With r²SCAN, we obtain for silicon monophosphide [P42/m] (temperature: 300, carriers: holes, doping: 19) a mobility of holes at 300 K by AMSET along the second-best axis of 586 cm²/(V s), a share of polar phonons in the pure crystal's scattering of holes at 300 K of 97 %, a rate at which polar phonons scatter holes in the pure crystal at 300 K of 9.9 per ps, a mobility with 10¹⁹ holes per cm³ at 300 K by AMSET of 170 cm²/(V s), a conductivity with 10¹⁹ holes per cm³ at 300 K by AMSET of 273 S/cm and a peak power factor with holes at 300 K by AMSET along the best axis of 19.8 μW/(cm K²).
Calculations on ScSnS3 [R-3] (temperature: 300, carriers: holes, doping: 19) with r²SCAN yield a mobility of holes at 300 K by AMSET along the second-best axis of 5 cm²/(V s), a share of polar phonons in the pure crystal's scattering of holes at 300 K of 89 %, a rate at which polar phonons scatter holes in the pure crystal at 300 K of 168.0 per ps, a mobility with 10¹⁹ holes per cm³ at 300 K by AMSET of 14 cm²/(V s), a conductivity with 10¹⁹ holes per cm³ at 300 K by AMSET of 22 S/cm and a peak power factor with holes at 300 K by AMSET along the best axis of 59.5 μW/(cm K²).